Relaxed structures from a DFT study of a vacancy of W next to interstitial H in WSe2 (P63/mmc); 2H polytype, at the measured lattice

They can include metastable forms, forms that only their symmetry keeps from distorting, and reference structures, such as a clean host or a free molecule. Many lattices were held, and may come from another functional. Learned potentials proposed many of the starting structures, and made any amorphous part.

A supercell with the defect (1 H, 48 Se and 23 W atoms, charge -2, net moment 1 μB), relaxed in r2SCAN:
72
Lattice="-9.846 5.6846 0 -9.846 -5.6846 0 3.282 0 12.96" pbc="T T T"
Se -8.215 -4.767 1.535
Se -13.157 -1.929 1.564
Se -9.862 -1.884 1.568
Se -6.533 -1.91 1.595
Se -3.231 -1.915 1.566
Se -11.459 0.906 1.591
Se -4.998 0.893 1.628
Se -14.765 0.952 1.587
Se -8.215 1.001 1.593
Se -1.642 0.963 1.576
Se -9.845 3.82 1.56
Se -6.556 3.836 1.552
W -9.813 -3.793 3.242
W -6.601 -3.813 3.245
H -8.206 -2.847 3.246
W -4.896 -1.077 3.243
W -14.76 -0.955 3.239
W -11.508 -1.012 3.238
W -1.622 -0.929 3.241
W -13.096 1.887 3.24
W -9.84 1.949 3.233
W -3.3 1.88 3.241
W -6.649 1.991 3.237
W -8.194 4.745 3.24
Se -8.214 -4.771 4.949
Se -13.154 -1.926 4.913
Se -9.862 -1.883 4.916
Se -6.518 -1.925 4.911
Se -3.228 -1.918 4.917
Se -14.761 0.949 4.894
Se -11.455 0.907 4.883
Se -4.999 0.894 4.853
Se -8.213 0.972 4.851
Se -1.641 0.963 4.905
Se -9.843 3.813 4.916
Se -6.554 3.833 4.925
Se -9.859 -3.788 8.048
Se -6.579 -3.79 8.049
Se -11.497 -0.952 8.046
Se -8.217 -0.951 8.047
Se -4.938 -0.951 8.049
Se -9.858 1.891 8.048
Se -6.579 1.888 8.045
Se -3.298 1.889 8.05
Se -1.655 -0.952 8.055
Se -14.784 -0.95 8.053
Se -13.141 1.892 8.05
Se -8.219 4.734 8.056
W -8.22 -4.738 9.722
W -13.141 -1.899 9.716
W -9.859 -1.899 9.718
W -6.578 -1.898 9.72
W -3.298 -1.899 9.721
W -14.785 0.947 9.718
W -11.503 0.943 9.719
W -8.219 0.942 9.716
W -4.94 0.944 9.722
W -1.655 0.944 9.717
W -9.863 3.784 9.721
W -6.579 3.78 9.719
Se -9.861 -3.793 11.39
Se -6.578 -3.788 11.392
Se -14.781 -0.951 11.383
Se -11.5 -0.952 11.384
Se -8.214 -0.952 11.391
Se -1.657 -0.951 11.392
Se -4.935 -0.949 11.393
Se -13.141 1.893 11.39
Se -9.857 1.888 11.388
Se -6.577 1.888 11.392
Se -3.296 1.891 11.39
Se -8.218 4.734 11.386

A supercell with the defect (1 H, 48 Se and 23 W atoms, charge -2, net moment 1 μB), relaxed in HSE06:
72
Lattice="-9.846 5.6846 0 -9.846 -5.6846 0 3.282 0 12.96" pbc="T T T"
Se -8.213 -4.764 1.548
Se -13.164 -1.936 1.575
Se -9.876 -1.892 1.586
Se -6.521 -1.918 1.607
Se -3.223 -1.923 1.574
Se -14.762 0.948 1.599
Se -11.452 0.9 1.606
Se -5.002 0.888 1.642
Se -8.212 1.015 1.609
Se -1.644 0.961 1.588
Se -9.843 3.828 1.571
Se -6.556 3.842 1.562
W -9.815 -3.801 3.243
W -6.599 -3.82 3.245
H -8.204 -2.842 3.247
W -4.885 -1.086 3.241
W -14.76 -0.956 3.239
W -11.519 -1.023 3.239
W -1.623 -0.929 3.24
W -13.091 1.883 3.238
W -3.304 1.876 3.241
W -9.839 1.962 3.234
W -6.645 2.002 3.238
W -8.193 4.75 3.24
Se -5.002 0.888 4.838
Se -8.209 0.991 4.84
Se -8.213 -4.769 4.937
Se -13.161 -1.933 4.904
Se -9.876 -1.892 4.901
Se -6.506 -1.931 4.894
Se -3.221 -1.925 4.904
Se -14.756 0.947 4.881
Se -11.449 0.902 4.868
Se -1.644 0.96 4.894
Se -9.842 3.822 4.905
Se -6.553 3.841 4.916
Se -9.86 -3.789 8.06
Se -6.579 -3.791 8.062
Se -11.498 -0.952 8.06
Se -8.218 -0.951 8.059
Se -4.939 -0.951 8.061
Se -1.656 -0.952 8.067
Se -14.784 -0.95 8.066
Se -13.141 1.892 8.064
Se -9.86 1.89 8.06
Se -6.579 1.889 8.059
Se -3.299 1.89 8.064
Se -8.22 4.733 8.068
W -8.221 -4.738 9.721
W -13.141 -1.899 9.718
W -9.86 -1.899 9.718
W -6.579 -1.898 9.719
W -3.299 -1.899 9.721
W -14.786 0.946 9.718
W -11.503 0.943 9.72
W -8.219 0.943 9.716
W -4.94 0.943 9.723
W -1.655 0.944 9.718
W -9.863 3.784 9.72
W -6.579 3.781 9.72
Se -9.862 -3.793 11.376
Se -6.579 -3.789 11.379
Se -11.5 -0.952 11.372
Se -8.216 -0.952 11.377
Se -4.937 -0.951 11.38
Se -1.657 -0.952 11.378
Se -14.781 -0.95 11.372
Se -13.142 1.894 11.377
Se -9.858 1.889 11.374
Se -6.578 1.888 11.379
Se -3.296 1.891 11.378
Se -8.219 4.734 11.372

A supercell with the defect (1 H, 48 Se and 23 W atoms, charge -2, net moment 1 μB), relaxed in PBEsol:
72
Lattice="-9.846 5.6846 0 -9.846 -5.6846 0 3.282 0 12.96" pbc="T T T"
Se -8.212 -4.753 1.547
Se -8.215 1.059 1.503
Se -9.846 3.835 1.543
Se -6.549 3.849 1.536
Se -13.149 -1.921 1.562
Se -9.818 -1.853 1.615
Se -6.58 -1.877 1.647
Se -3.236 -1.907 1.566
Se -11.476 0.91 1.571
Se -4.985 0.897 1.619
Se -14.775 0.965 1.59
Se -1.629 0.975 1.576
W -4.894 -1.067 3.247
W -14.756 -0.952 3.238
W -11.507 -0.996 3.239
W -1.618 -0.924 3.239
W -13.098 1.891 3.239
W -9.848 1.947 3.196
W -3.292 1.885 3.243
W -6.642 1.993 3.211
W -8.191 4.742 3.234
W -9.812 -3.798 3.265
W -6.6 -3.819 3.272
H -8.206 -2.823 3.303
Se -8.216 0.883 4.744
Se -5.002 0.903 4.849
Se -13.146 -1.92 4.919
Se -3.226 -1.915 4.921
Se -14.752 0.944 4.907
Se -11.445 0.921 4.879
Se -1.643 0.958 4.919
Se -9.837 3.795 4.905
Se -6.553 3.819 4.919
Se -8.214 -4.79 4.966
Se -9.871 -1.895 4.958
Se -6.498 -1.943 4.954
Se -9.861 -3.789 8.043
Se -6.581 -3.792 8.043
Se -11.498 -0.955 8.041
Se -8.22 -0.953 8.044
Se -4.941 -0.951 8.043
Se -1.657 -0.955 8.049
Se -13.143 1.889 8.045
Se -9.858 1.887 8.045
Se -6.584 1.885 8.043
Se -3.301 1.888 8.046
Se -14.787 -0.952 8.052
Se -8.221 4.731 8.052
W -8.223 -4.74 9.722
W -13.142 -1.901 9.717
W -9.862 -1.901 9.719
W -6.58 -1.9 9.718
W -3.302 -1.902 9.718
W -14.788 0.946 9.718
W -11.506 0.941 9.719
W -8.221 0.939 9.719
W -4.943 0.943 9.723
W -1.656 0.942 9.716
W -9.865 3.782 9.721
W -6.582 3.777 9.721
Se -9.864 -3.796 11.393
Se -6.58 -3.788 11.395
Se -14.782 -0.951 11.388
Se -11.502 -0.953 11.389
Se -8.215 -0.957 11.397
Se -4.937 -0.952 11.395
Se -1.661 -0.955 11.393
Se -13.143 1.893 11.393
Se -9.86 1.887 11.391
Se -6.578 1.885 11.399
Se -3.297 1.889 11.394
Se -8.221 4.732 11.39

A supercell with the defect (1 H, 48 Se and 23 W atoms, charge -2, net moment 1 μB), relaxed in RPBE:
72
Lattice="-9.846 5.6846 0 -9.846 -5.6846 0 3.282 0 12.96" pbc="T T T"
Se -8.214 -4.77 1.515
Se -13.144 -1.918 1.541
Se -3.238 -1.907 1.544
Se -9.845 3.814 1.536
Se -6.553 3.83 1.526
Se -9.831 -1.865 1.555
Se -6.561 -1.9 1.583
Se -11.471 0.916 1.56
Se -4.991 0.9 1.601
Se -14.77 0.957 1.561
Se -8.221 0.986 1.567
Se -1.636 0.968 1.551
W -9.811 -3.794 3.244
W -6.602 -3.818 3.248
W -4.902 -1.065 3.241
W -14.757 -0.953 3.238
W -11.499 -0.992 3.238
W -1.62 -0.926 3.241
W -13.103 1.892 3.24
W -9.853 1.94 3.229
W -3.291 1.886 3.24
W -6.647 1.984 3.233
W -8.193 4.737 3.239
H -8.208 -2.831 3.253
Se -13.142 -1.918 4.936
Se -9.837 -1.871 4.94
Se -6.535 -1.92 4.931
Se -3.236 -1.91 4.939
Se -11.464 0.918 4.912
Se -8.218 0.94 4.853
Se -4.994 0.902 4.875
Se -14.764 0.952 4.921
Se -1.637 0.967 4.932
Se -9.842 3.804 4.938
Se -6.55 3.824 4.947
Se -8.214 -4.778 4.972
Se -9.86 -3.787 8.026
Se -6.58 -3.79 8.024
Se -14.783 -0.95 8.031
Se -11.495 -0.955 8.022
Se -8.218 -0.952 8.024
Se -4.94 -0.952 8.023
Se -1.655 -0.952 8.03
Se -13.141 1.89 8.026
Se -9.857 1.889 8.026
Se -6.582 1.886 8.02
Se -3.299 1.889 8.026
Se -8.219 4.734 8.032
W -8.221 -4.738 9.723
W -13.14 -1.901 9.718
W -9.86 -1.899 9.721
W -6.579 -1.899 9.719
W -3.299 -1.901 9.72
W -14.786 0.947 9.717
W -11.504 0.942 9.72
W -8.218 0.941 9.718
W -4.942 0.944 9.721
W -1.656 0.944 9.718
W -9.863 3.784 9.722
W -6.58 3.779 9.719
Se -9.863 -3.794 11.415
Se -6.577 -3.787 11.417
Se -11.5 -0.951 11.411
Se -8.212 -0.954 11.418
Se -1.658 -0.952 11.416
Se -14.781 -0.95 11.406
Se -4.936 -0.95 11.414
Se -13.141 1.894 11.415
Se -9.858 1.889 11.411
Se -6.575 1.888 11.418
Se -3.299 1.889 11.416
Se -8.217 4.732 11.41
